When hole transport in Al2Ag2Te3Se (C2, No. 5) is calculated with HSE06 with spin–orbit coupling, the S (300 K, doping 1e+18 cm⁻³) is 410 μV K⁻¹, the S (300 K, doping 1e+19 cm⁻³) is 226 μV K⁻¹, the S (300 K, doping 1e+20 cm⁻³) is 109 μV K⁻¹ and the S (300 K, doping 1e+21 cm⁻³) is 52 μV K⁻¹.
We ran r2SCAN with spin–orbit coupling on electrons in SrPd (Cmcm) (remark: The undoped crystal's own electrons and holes change the coefficient by 10 μV/K or more up to 10²⁰ per cm³ at 300 K, up to 10²¹ at 600 K and up to 10²¹ at 900 K, and the second set's often at heavier doping and lower temperature too. Those values hang on the overlap, and on giving electrons and holes the same relaxation time) and found that its S (300 K, doping 1e+18 cm⁻³) is -2 μV K⁻¹, its S (300 K, doping 1e+19 cm⁻³) is -3 μV K⁻¹, its S (300 K, doping 1e+20 cm⁻³) is -11 μV K⁻¹ and its S (300 K, doping 1e+21 cm⁻³) is -29 μV K⁻¹.
When hole transport in Sr5P3F (P6_3/mcm, No. 193) is calculated with r2SCAN with spin–orbit coupling, the S (300 K, doping 1e+18 cm⁻³) is 328 μV K⁻¹, the S (300 K, doping 1e+19 cm⁻³) is 149 μV K⁻¹ and the S (300 K, doping 1e+20 cm⁻³) is 44 μV K⁻¹.
We ran r2SCAN with spin–orbit coupling on holes in MgZn2S3 (Imm2) and found that its S (300 K, doping 1e+18 cm⁻³) is 611 μV K⁻¹, its S (300 K, doping 1e+19 cm⁻³) is 414 μV K⁻¹, its S (300 K, doping 1e+20 cm⁻³) is 230 μV K⁻¹ and its S (300 K, doping 1e+21 cm⁻³) is 84 μV K⁻¹.
We ran HSE06 with spin–orbit coupling on electrons in Cd4OF6 (P42/nmc) and found that its S (300 K, doping 1e+18 cm⁻³) is -371 μV K⁻¹, its S (300 K, doping 1e+19 cm⁻³) is -184 μV K⁻¹ and its S (300 K, doping 1e+20 cm⁻³) is -54 μV K⁻¹.
When hole transport in In2Se3 (Imm2, No. 44) is calculated with r2SCAN with spin–orbit coupling (remark: The undoped crystal's own electrons and holes change the coefficient by 10 μV/K or more up to 10¹⁸ per cm³ at 600 K and up to 10¹⁹ at 900 K, and the second set's often at heavier doping and lower temperature too. Those values, of which some even have their sign reversed, hang on the gap, and on giving electrons and holes the same relaxation time. r2SCAN usually makes a gap too narrow. HSE06 gives these bands a gap of 1.14 eV), the S (300 K, doping 1e+18 cm⁻³) is 576 μV K⁻¹, the S (300 K, doping 1e+19 cm⁻³) is 378 μV K⁻¹, the S (300 K, doping 1e+20 cm⁻³) is 186 μV K⁻¹ and the S (300 K, doping 1e+21 cm⁻³) is 36 μV K⁻¹.
When CB electrons in In2CaS4 (Cccm, No. 66) is calculated with r2SCAN with spin–orbit coupling, the S (300 K, doping 1e+18 cm⁻³) is -528 μV K⁻¹, the S (300 K, doping 1e+19 cm⁻³) is -341 μV K⁻¹, the S (300 K, doping 1e+20 cm⁻³) is -182 μV K⁻¹ and the S (300 K, doping 1e+21 cm⁻³) is -48 μV K⁻¹.
We ran HSE06 with spin–orbit coupling on hole transport in In2SiS3 (P-1, No. 2) and found that its S (300 K, doping 1e+18 cm⁻³) is 452 μV K⁻¹, its S (300 K, doping 1e+19 cm⁻³) is 256 μV K⁻¹, its S (300 K, doping 1e+20 cm⁻³) is 83 μV K⁻¹ and its S (300 K, doping 1e+21 cm⁻³) is 17 μV K⁻¹.
When electrons in C4H5ON2I (P-1) is calculated with HSE06 with spin–orbit coupling, the S (300 K, doping 1e+18 cm⁻³) is -654 μV K⁻¹, the S (300 K, doping 1e+19 cm⁻³) is -456 μV K⁻¹, the S (300 K, doping 1e+20 cm⁻³) is -261 μV K⁻¹ and the S (300 K, doping 1e+21 cm⁻³) is -87 μV K⁻¹.
We ran r2SCAN with spin–orbit coupling on electrons in PbS2 (Pa-3) (remark: The undoped crystal's own electrons and holes change the coefficient by 10 μV/K or more up to 10¹⁸ per cm³ at 600 K and up to 10¹⁹ at 900 K, and the second set's often at heavier doping and lower temperature too. Those values, of which some even have their sign reversed, hang on the gap, and on giving electrons and holes the same relaxation time. r2SCAN usually makes a gap too narrow. HSE06 gives these bands a gap of 1.00 eV) and found that its S (300 K, doping 1e+18 cm⁻³) is -649 μV K⁻¹, its S (300 K, doping 1e+19 cm⁻³) is -454 μV K⁻¹, its S (300 K, doping 1e+20 cm⁻³) is -271 μV K⁻¹ and its S (300 K, doping 1e+21 cm⁻³) is -111 μV K⁻¹.
We ran r2SCAN with spin–orbit coupling on holes in Ca4Mg[B4O6(OH)6](CO3)2 (C2/m) (remark: The holes are so heavy that they may hop rather than move in bands, which the calculation assumes) and found that its S (300 K, doping 1e+18 cm⁻³) is 697 μV K⁻¹, its S (300 K, doping 1e+19 cm⁻³) is 499 μV K⁻¹, its S (300 K, doping 1e+20 cm⁻³) is 300 μV K⁻¹ and its S (300 K, doping 1e+21 cm⁻³) is 104 μV K⁻¹.
We ran HSE06 with spin–orbit coupling on electrons in AlNbO4 (P2/c) and found that its S (300 K, doping 1e+18 cm⁻³) is -600 μV K⁻¹, its S (300 K, doping 1e+19 cm⁻³) is -403 μV K⁻¹, its S (300 K, doping 1e+20 cm⁻³) is -216 μV K⁻¹ and its S (300 K, doping 1e+21 cm⁻³) is -93 μV K⁻¹.
When CB electrons in CdPbO3 (Pnma, No. 62) is calculated with r2SCAN with spin–orbit coupling (remark: The undoped crystal's own electrons and holes change the coefficient by 10 μV/K or more up to 10¹⁸ per cm³ at 300 K, up to 10¹⁹ at 600 K and up to 10¹⁹ at 900 K, and the second set's often at heavier doping and lower temperature too. Those values hang on the gap, and on giving electrons and holes the same relaxation time. r2SCAN usually makes a gap too narrow. HSE06 gives these bands a gap of 0.80 eV), the S (300 K, doping 1e+18 cm⁻³) is -206 μV K⁻¹, the S (300 K, doping 1e+19 cm⁻³) is -82 μV K⁻¹ and the S (300 K, doping 1e+20 cm⁻³) is -24 μV K⁻¹.
When hole transport in Bi5LaO9 (Cm, No. 8) is calculated with HSE06 with spin–orbit coupling, the S (300 K, doping 1e+18 cm⁻³) is 699 μV K⁻¹, the S (300 K, doping 1e+19 cm⁻³) is 501 μV K⁻¹, the S (300 K, doping 1e+20 cm⁻³) is 300 μV K⁻¹ and the S (300 K, doping 1e+21 cm⁻³) is 86 μV K⁻¹.
When CB electrons in V2AgTlO6 (C2/c, No. 15) is calculated with HSE06 with spin–orbit coupling (remark: The electrons are so heavy that they may hop rather than move in bands, which the calculation assumes), the S (300 K, doping 1e+18 cm⁻³) is -780 μV K⁻¹, the S (300 K, doping 1e+19 cm⁻³) is -581 μV K⁻¹, the S (300 K, doping 1e+20 cm⁻³) is -383 μV K⁻¹ and the S (300 K, doping 1e+21 cm⁻³) is -181 μV K⁻¹.
We ran HSE06 with spin–orbit coupling on hole transport in CaTi4P6O24 (R-3, No. 148) (remark: The holes are so heavy that they may hop rather than move in bands, which the calculation assumes) and found that its S (300 K, doping 1e+18 cm⁻³) is 795 μV K⁻¹, its S (300 K, doping 1e+19 cm⁻³) is 596 μV K⁻¹, its S (300 K, doping 1e+20 cm⁻³) is 397 μV K⁻¹ and its S (300 K, doping 1e+21 cm⁻³) is 194 μV K⁻¹.
When hole transport in alpha-PbO2-type MgF2 is calculated with HSE06 with spin–orbit coupling (remark: The holes are so heavy that they may hop rather than move in bands, which the calculation assumes), the S (300 K, doping 1e+18 cm⁻³) is 778 μV K⁻¹, the S (300 K, doping 1e+19 cm⁻³) is 580 μV K⁻¹, the S (300 K, doping 1e+20 cm⁻³) is 385 μV K⁻¹ and the S (300 K, doping 1e+21 cm⁻³) is 213 μV K⁻¹.
We ran HSE06 with spin–orbit coupling on hole transport in Ba2PdP2O8 (C2/m, No. 12) and found that its S (300 K, doping 1e+18 cm⁻³) is 751 μV K⁻¹, its S (300 K, doping 1e+19 cm⁻³) is 552 μV K⁻¹, its S (300 K, doping 1e+20 cm⁻³) is 353 μV K⁻¹ and its S (300 K, doping 1e+21 cm⁻³) is 147 μV K⁻¹.
We ran HSE06 with spin–orbit coupling on hole transport in PdAgO2 (P2/m, No. 10) and found that its S (300 K, doping 1e+18 cm⁻³) is 614 μV K⁻¹, its S (300 K, doping 1e+19 cm⁻³) is 417 μV K⁻¹, its S (300 K, doping 1e+20 cm⁻³) is 229 μV K⁻¹ and its S (300 K, doping 1e+21 cm⁻³) is 77 μV K⁻¹.
We ran HSE06 with spin–orbit coupling on electrons in AgCuHgSiSe4 (I-4) and found that its S (300 K, doping 1e+18 cm⁻³) is -217 μV K⁻¹, its S (300 K, doping 1e+19 cm⁻³) is -74 μV K⁻¹ and its S (300 K, doping 1e+20 cm⁻³) is -31 μV K⁻¹.
We ran HSE06 with spin–orbit coupling on CB electrons in TiAg2TeO6 (R3, No. 146) and found that its S (300 K, doping 1e+18 cm⁻³) is -408 μV K⁻¹, its S (300 K, doping 1e+19 cm⁻³) is -218 μV K⁻¹, its S (300 K, doping 1e+20 cm⁻³) is -77 μV K⁻¹ and its S (300 K, doping 1e+21 cm⁻³) is -23 μV K⁻¹.
When hole transport in Sn2Ca6NF (Fm-3m, No. 225) is calculated with HSE06 with spin–orbit coupling, the S (300 K, doping 1e+18 cm⁻³) is 337 μV K⁻¹, the S (300 K, doping 1e+19 cm⁻³) is 159 μV K⁻¹ and the S (300 K, doping 1e+20 cm⁻³) is 58 μV K⁻¹.
When hole transport in Ba5Nb2O11 (C2/c, No. 15) is calculated with r2SCAN with spin–orbit coupling, the S (300 K, doping 1e+18 cm⁻³) is 657 μV K⁻¹, the S (300 K, doping 1e+19 cm⁻³) is 459 μV K⁻¹, the S (300 K, doping 1e+20 cm⁻³) is 261 μV K⁻¹ and the S (300 K, doping 1e+21 cm⁻³) is 71 μV K⁻¹.
We ran HSE06 with spin–orbit coupling on hole transport in CdMgO2 (R-3m, No. 166) and found that its S (300 K, doping 1e+18 cm⁻³) is 781 μV K⁻¹, its S (300 K, doping 1e+19 cm⁻³) is 583 μV K⁻¹, its S (300 K, doping 1e+20 cm⁻³) is 385 μV K⁻¹ and its S (300 K, doping 1e+21 cm⁻³) is 193 μV K⁻¹.